Simulation summary

Crystal & System & Method & Remark & Harmonic vibrational frequency [cm-1] \\
\hline
low-cristobalite SiO$_2$(101) (single-silanol coverage: 4.9 nm⁻²) & band of the O-H stretch of weakly hydrogen-bonded OH bonded to Si (one mode per cell) at the reacting site before the step O-MoCl4* + H2O → O-MoCl3(OH)* + HCl (earlier: MoCl5 binds at O-H and loses Cl as HCl), supercell cross-section 1.6 nm² & rev-vdW-DF2 & such values missed their lab check in r2SCAN+rVV10 & 3540 \\